Calculated properties

Ca3MgIn (Cmcm), (110) surface, ending in Ca over Mg, Ca and In by r2SCAN => scalar surface stress ½ Tr f (positive if tensile) 0.5 N/m
Ti₂Co₃Ga (P3̄m1), (112̄0) facet, top layer Ti₂Co₃Ga, then Ti₂Co₃Ga by r2SCAN => work function 4.4 eV
wurtzite AlN, B replacing Al neighboring a vacancy on the Al sublattice by PBE0 (remark: B_Al–v_Al can rearrange into a lower defect) => (+1/0) defect level above the top of the valence band 1.49 eV, (0/-1) defect level above the top of the valence band 2.37 eV, (-1/-2) defect level above the top of the valence band 2.86 eV, (-2/-3) defect level above the top of the valence band 3.36 eV
NbAs (I4₁md), (1 0 1) facet, top layer As, then Nb by r2SCAN => mean surface energy γ 2.25 J m-2, half the trace of the mean surface stress tensor (tensile positive) 1.7 N/m
Ti₃P (P4₂/n) by r2SCAN => E_form -0.9 eV/atom
wurtzite ZnO (P63mc), interstitial H next to interstitial H by PBE0 => Eb (positive = bound) for Hᵢ (q = +1) + Hᵢ (q = +1) -> (Hᵢ-Hᵢ) (q = +2) -0.29 eV
Y₂Ni₃PdGa₄ (P4̄m2), (1 0 0) facet, top layer YNiPdGa₂, then YNi₂Ga₂ and, on the other side, top layer YNi₂Ga₂, then YNiPdGa₂ by r2SCAN => mean surface energy γ 1.50 J m-2, half the trace of the mean surface stress tensor (tensile positive) 0.9 N/m
monoclinic ZrO₂, Ca replacing Zr neighboring Hf replacing Zr by r2SCAN => lowest calculated energy vs. the NN pair (charge -2, separation 4.56 Å) 0.01 eV
ZnV3O8 (P1), (01-1) surface, ending in half a plane of O over O and VO and, on the other side, ending in half a plane of O over O and Zn by r2SCAN => mean surface energy γ 0.68 J m-2, half the trace of the mean surface stress tensor (tensile positive) 1.1 N/m
La₄Rh₃ (I4̄3d), Sn as a dilute alloying solute by r2SCAN (remark: it replaces Rh) => solution energy at the solubility limit 0.87 eV, solute misfit volume 17.1 Å³ per solute atom
YbCuGa3 (C2/m), (112) surface, ending in Cu over Ga by r2SCAN => vertical relaxation of surface copper (negative towards the centre of the slab) -0.26 angstrom
Rb₂TbScTe₄ (P2/m), Zr replacing Sc, in the growth environment that most promotes this defect by r2SCAN+rVV10 with HSE06 band edges => energy of formation for net charge +1 with the electron chemical potential at the VBM -0.83 eV, energy of formation for net charge 0 with the electron chemical potential at the VBM 0.29 eV, energy of formation for net charge -1 with the electron chemical potential at the VBM 1.93 eV, energy of formation for net charge -2 with the electron chemical potential at the VBM 4.36 eV
V2WO6 (P42/mnm), (001) surface, ending in VO2 over WO2, from the bulk band edges by r2SCAN+U => conduction band minimum below the vacuum level 3.2 eV
BaYAgO₃ (P2₁/m), (1 0 1̄) facet, top layer O, then YO, from the bulk band edges by r2SCAN => conduction band minimum below the vacuum level 1.5 eV
Gd₂ZnO₄ (C2/m), (3 1 1) facet, top layer Gd₂ZnO, then 3 O by r2SCAN => filled surface-state position with respect to the VB maximum 0.14 eV, scalar surface stress ½ Tr f (positive if tensile) 0.4 N/m
WMo3 (P4/mmm), (100) surface, ending in 2 Mo over WMo and, on the other side, ending in WMo over 2 Mo by r2SCAN => mean surface energy γ 3.73 J m-2, half the trace of the mean surface stress tensor (tensile positive) 2.6 N/m
La5Bi2O12 (C2/m), (100) surface, ending in 2 O over 2 O and 2 La by r2SCAN => work function 5.9 eV
CuAu-I-type MnPt, (0 0 1) facet, top layer a half layer of Mn, then Pt by r2SCAN => scalar surface stress ½ Tr f (positive if tensile) 0.6 N/m
CaCo₂Ge₂ (I4/mmm), neutral vacancy on the Ge sublattice, in the germanium-rich limit by r2SCAN => formation enthalpy 2.9 eV
Sc₄GeAs₂Se (P2/m), (1 1 1) facet, top layer Sc₄GeAs₂Se, then Sc₄GeAs₂Se by r2SCAN => scalar surface stress ½ Tr f (positive if tensile) 1.6 N/m
Sr₄Pd₅P₅ (Cmcm), (1 5 2) facet, top layer 2 P, then 2 P and PdP by r2SCAN => work function 3.5 eV
kotoite-type Mg₃(BO₃)₂, Si replacing B, in the growth environment that most promotes this defect by r2SCAN with HSE06 band edges => energy of formation for net charge +1 with the electron chemical potential at the VBM -2.76 eV, energy of formation for net charge 0 with the electron chemical potential at the VBM 2.77 eV, energy of formation for net charge -1 with the electron chemical potential at the VBM 7.84 eV
zinc-blende SiGe (F-43m), Sb on Si's site next to a vacancy of Si, an ordered alloy by HSE06 (remark: Sb_Si–v_Si(-2) can rearrange into a lower defect; Sb_Si–v_Si can rearrange into a lower defect; shallow levels aren't counted) => lowest stable charge state -2 e
Dy₂OS₂ (P2₁/c), vacancy on the S sublattice, atomic position 4e: 0.42, 0.22, 0.47 by HSE06 (remark: further charges may be stable; 4f levels left out) => (+2/+1) defect level above the top of the valence band 2.16 eV, (+2/+1) defect level below the bottom of the conduction band 1.39 eV, (+1/0) defect level above the top of the valence band 2.75 eV, (+1/0) defect level below the bottom of the conduction band 0.79 eV